DFT results

r2SCAN-D4//PBE0-D3(BJ) predicts that the gas-phase reaction ZrCp2Cl2 + HF → ZrCpFCl2 + CpH (remark: not checked against measurements) has a reaction enthalpy at 298 K of -29.6 kJ/mol.

PBEsol gives titanium-doped Hf0.5Zr0.5O2 in the polar Pca2_1 phase, Ti on 12.5% of cation sites (mechanically free, single Hf14Zr14Ti4O64 SQS, monodomain, long axis as 1, polarization as 3, sign of P taken from the fluorite reference) (remark: not checked against measurements; functionals disagree widely) a piezoelectric constant e33 of -2.06 C/m².

transition-state theory on ωB97M-V//r2SCAN+rVV10 with a CCSD(T) cluster correction gives the reaction H* + H* → H2(g) (recombinative desorption) at the two atoms of one dimer (Ge-H and Ge-H) on H-terminated Si(001)-(2×1) (2.36 nm² supercell) (remark: r2SCAN+rVV10 missed its lab check on barriers) a log10 of the rate constant of crossing the barrier in s⁻¹ (400 °C) of -4.9, a log10 of the rate constant of crossing the barrier in s⁻¹ (600 °C) of -0.6, a log10 of the rate constant of crossing the barrier in s⁻¹ (800 °C) of 2.1 and a log10 of the rate constant of crossing the barrier in s⁻¹ (1000 °C) of 3.9.

ωB97X-D3(BJ) gives gaseous CF2I2⁺ (doublet, rearranged, cation of: difluorodiiodomethane) a zero-point energy of 0.310 eV, a lowest harmonic wavenumber of 142 cm-1 and a highest harmonic wavenumber of 1290 cm-1.

HSE06 on r2SCAN geometries gives a Ga atom (bonded to 4 O; 2.48 Å from the defect) at interstitial H (charge -1; as a hydroxyl; nearest metals Zn at 2.4 Å, Zn at 2.5 Å, Ga at 2.5 Å, Ga at 2.8 Å and In at 3.2 Å) in amorphous 1:1:4 indium-gallium-zinc oxide (remark: such values missed their lab check; a learned potential made the glass; it may ionize in a larger cell; metals trap two of the electrons, and in HSE06 such forms are almost never as stable as charge +1; includes a lasting rearrangement of the glass) a quadrupole coupling C_Q of ⁷¹Ga of 19.5 MHz.

r2SCAN predicts that polar orthorhombic (Pca21) ZrO2 with Sc on 6.25% of the cation sites and compensating vacancies on 1.56% of the O sites ((001) film at +2% biaxial strain, one quasi-random Zr30Sc2O63 cell, single domain, axis 1 the long one and 3 along the polarization as counted from fluorite) (remark: not checked against measurements) has an elastic constant C11 of 213 GPa, an elastic constant C22 of 345 GPa, an elastic constant C33 of 346 GPa, an elastic constant C23 of 105 GPa, an elastic constant C13 of 60 GPa and an elastic constant C12 of 59 GPa.

transition-state theory on HSE06-D3(BJ)//r2SCAN+rVV10 gives the reaction [C4H10O2Si]H* + HfCl4 → [C4H10O2Si]HfCl3* + HCl at a full inhibitor layer of butyltrihydroxysilane (bound by Si(nBu)(OH)3 + H* → SiC4H11O2* + H2O; 2.8 per nm²) on amorphous SiO2 with 4.1 OH/nm² (cell footprint 1.45 nm², gas pressure set to 10 Pa) (remark: not checked against measurements; one patch of a glass that a learned potential made; the slab has a lower form; with estimated vibrations) a log10 of the net rate per site in s⁻¹, ignoring competing reactions (150 °C) of 3.7, a log10 of the net rate per site in s⁻¹, ignoring competing reactions (250 °C) of 4.1 and a log10 of the net rate per site in s⁻¹, ignoring competing reactions (350 °C) of 4.1.

rev-vdW-DF2 predicts that the reaction Ir(hfac)(CO)* → Ir(hfac)* + CO* on Ir(211) (hfac: hexafluoroacetylacetonate) (remark: this method puts whole depositions too far uphill) has a reaction energy (each species adsorbed separately) of -0.40 eV.

r2SCAN + Landauer transport gives Mn at the Σ = 9 (114)[1-10] symmetric tilt grain boundary in bcc Mo (occupying Mo lattice sites, 1.19 solutes per nm²) (remark: this method missed its lab check on pure metals' clean boundaries; what a magnetic solute adds depends strongly on the functional; the functionals differ on the solute's moment; may not be converged) a specific resistance added to the clean boundary's of 0 fΩ m², a specific resistance of 0.891 fΩ m², a mean electron reflection probability of 52.3 % and a Landauer conductance per area of 0.5868 ×10¹⁵ S/m².

r2SCAN + Boltzmann transport gives fcc Al(111) surface covered by a thin SiC layer quenched from the melt (layer areal density 43 atoms/nm², average of 2 samples, 111 Å² in-plane cell) (remark: this method missed its lab check; a learned potential made the layer) a diffuseness 1 - p of electron scattering (share of drift momentum lost, 0 if specular) of 0.951 and an added resistivity times thickness per surface of a thick film of 9.00 μΩ cm nm.

LC-ωPBE-D3(BJ)/SMD//B3LYP-D4 predicts that Al–O bond cleavage by F⁻ in the aluminum silicate cluster model Al(OH)2(H2O)-OSi(OH)3 in aqueous solution (3 extra explicit H2O, [etchant] = 1 M, incoming ligand coordinates to the metal first) (remark: this method missed its lab check; the change with temperature is unreliable; the metal has fewer neighbors than in many solids, so may react far more easily than its film; the metal may hold too few waters; ωB97M-V's barriers on metals are below measured ones; forms with a further bridge, which can be much lower, were left out) has a log10 of the Eyring rate per bond in s⁻¹ (80 °C, 1 mol/L of etchant) of 3.1.

r2SCAN-D4/SMD//B3LYP-D4 predicts that the aqueous cleavage of the Si-O bond of Si(OH)F2-OSiH3 (a cluster model of SiO2) by two HF (3 further explicit waters, etchant at 1 mol/L, its parts already together, associative path) (remark: this method missed its lab check) has a Gibbs energy barrier at 25 °C (largest rise from the reactants or any minimum reached first) of 30.4 kJ/mol and a log10 of the Eyring rate per bond in s⁻¹ (25 °C, 1 mol/L of preassociated etchant) of 7.5.